Calculated properties

r2SCAN+rVV10 gives neutral antisite aluminum on the ruthenium sublattice in Al$_2$NiRu [#225] (relative to the pure elements, supercell of 32 atoms) an energy of formation of 2.1 eV.
PET-OMat-S+D3(BJ) (machine-learned potential) predicts that a neutral scandium vacancy in Al$_2$InScO$_6$ [#146] (relative to the pure elements, supercell of 40 atoms) has an energy of formation of 12.3 eV.
PET-MAD-S 1.6 (machine-learned potential) gives a neutral Te-on-Ga antisite in Ge2SbGaTe5 [P3m1] (36-atom cell, from the pure elements) (remark: doubtful: it includes the strain energy of another functional's geometry) an energy of formation of 1.0 eV.
r²SCAN predicts that a neutral lithium interstitial defect in selenium (Se) [#152] (relative to the pure elements, supercell of 27 atoms) (remark: doubtful: it includes the strain energy of another functional's geometry) has an energy of formation of -0.3 eV.
MACE-MPA-0 (machine-learned potential) gives a neutral O vacancy (10-fold site) in NbZrO4 [P-4m2] (24-atom cell, from the pure elements) an energy of formation of 5.3 eV.
LDA predicts that a neutral oxygen vacancy in reidite (zirconium orthosilicate) (relative to the pure elements, supercell of 24 atoms) (remark: doubtful: it includes the strain energy of another functional's geometry) has an energy of formation of 6.4 eV.
PET-OMat-S (machine-learned potential) gives a neutral platinum vacancy in a sheet of PtHfSe$_2$Te$_2$ (relative to the pure elements, supercell of 36 atoms) an energy of formation of 2.0 eV.
PBEsol predicts that a neutral oxygen vacancy (next to 3 Sn) in Sn$_3$Zn$_2$O$_8$ [#186] (relative to the pure elements, supercell of 26 atoms) has an energy of formation of 3.9 eV.
PBEsol predicts that a neutral nitrogen vacancy in Mo$_2$Ti$_2$CN [#119] (relative to the pure elements, supercell of 30 atoms) has an energy of formation of 3.5 eV.
PBEsol+D3(BJ) predicts that a neutral germanium interstitial in Al$_2$Ga$_2$GeO$_8$ [#12] (relative to the pure elements, supercell of 26 atoms) (remark: doubtful: it includes the strain energy of another functional's geometry) has an energy of formation of 4.4 eV.
MACE-MPA-0 (machine-learned potential) gives a neutral O interstitial in HfGeO4 [Cmmm] (24-atom cell, from the pure elements) an energy of formation of 1.5 eV.
r²SCAN predicts that a neutral Ir-on-Si antisite (5-fold site) in LaIrSi3 [I4mm] (25-atom cell, from the pure elements) has an energy of formation of -0.4 eV.
PBEsol gives a neutral cadmium vacancy in cadmium(II) oxide (CdO) [#225] (32-atom simulation cell, Cd-rich chemical potentials) an energy of formation of 3.8 eV.
PBEsol gives neutral antisite cobalt on the iron sublattice in quaternary Heusler CoFeVSi (relative to the pure elements, supercell of 32 atoms) (remark: doubtful: it includes the strain energy of another functional's geometry) an energy of formation of 0.1 eV.
PBE+D3(BJ) gives neutral antisite molybdenum on the niobium sublattice in MoNbSe$_4$ [#187] (relative to the pure elements, supercell of 24 atoms) an energy of formation of 0.5 eV.
PET-OMAD-S (machine-learned potential) predicts that a neutral silicon vacancy in tetragonal tungsten disilicide (27-atom simulation cell, Si-rich chemical potentials) has an energy of formation of 2.3 eV.
PET-OMat-S (machine-learned potential) predicts that a neutral zinc vacancy (site 1 of 4) in Zn$_2$MgS$_3$ [#8] (relative to the pure elements, supercell of 36 atoms) has an energy of formation of 4.0 eV.
SevenNet-0 (machine-learned potential) gives a neutral Si vacancy (site 1 of 3) in Nb3WSi8 [Immm] (36-atom cell, from the pure elements) an energy of formation of 1.3 eV.
WC predicts that neutral antisite aluminum on the antimony sublattice in a sheet of aluminum antimonide (AlSb) (36-atom simulation cell, Al-rich chemical potentials) (remark: doubtful: it includes the strain energy of another functional's geometry) has an energy of formation of 0.4 eV.
PET-OMat-S (machine-learned potential) predicts that a neutral aluminum vacancy (site 2 of 3) in Al$_5$InN$_6$ [#146] (relative to the pure elements, supercell of 24 atoms) has an energy of formation of 9.3 eV.
PET-OMat-S (machine-learned potential) gives a neutral molybdenum vacancy in AlCrMo [#107] (relative to the pure elements, supercell of 27 atoms) an energy of formation of 2.4 eV.
PBEsol gives a neutral zirconium vacancy in ZrHfCN [#160] (relative to the pure elements, supercell of 28 atoms) an energy of formation of 5.7 eV.
MACE-MPA-0 (machine-learned potential) predicts that a neutral Mg-on-Zn antisite in Mg3Zn2O5 [R-3m] (40-atom cell, from the pure elements) has an energy of formation of -2.9 eV.
LDA predicts that a neutral iron interstitial in FeLaSi [#129] (relative to the pure elements, supercell of 24 atoms) (remark: doubtful: it includes the strain energy of another functional's geometry) has an energy of formation of 1.2 eV.
PBE+D3(BJ) predicts that a neutral gold interstitial in Cd$_8$Au$_5$ [#217] (26-atom simulation cell, Cd-rich chemical potentials) (remark: doubtful: it includes the strain energy of another functional's geometry) has an energy of formation of 0.4 eV.
LDA predicts that a neutral Si-on-Ni antisite in CoNiSi4 [R-3m] (24-atom cell, from the pure elements) (remark: doubtful: it includes the strain energy of another functional's geometry) has an energy of formation of 3.0 eV.
PBEsol predicts that a neutral tin vacancy in ordered Sn$_{0.25}$Ge$_{0.75}$ [#42] (32-atom simulation cell, Sn-rich chemical potentials) has an energy of formation of 2.3 eV.
r²SCAN gives a neutral titanium vacancy in RuTiO$_4$ [#113] (relative to the pure elements, supercell of 24 atoms) an energy of formation of 10.5 eV.
r²SCAN gives a neutral C vacancy (site 1 of 2) in Zr5Al2C3 [C2/m] (30-atom cell, from the pure elements) an energy of formation of 2.9 eV.
PET-OMat-S (machine-learned potential) gives a neutral silver vacancy (site 3 of 4) in AlAg [#156] (32-atom simulation cell, Ag-rich chemical potentials) an energy of formation of 0.6 eV.
MACE-MPA-0 (machine-learned potential) gives a neutral Ga-on-Sc antisite (site 2 of 4) in GaSc2N3 [P3m1] (36-atom cell, from the pure elements) an energy of formation of 2.7 eV.
MACE-MPA-0 (machine-learned potential) gives a neutral platinum vacancy (next to 5 Mo and 7 Pt) in Pt$_6$Mo$_2$W [#12] (relative to the pure elements, supercell of 27 atoms) an energy of formation of 2.2 eV.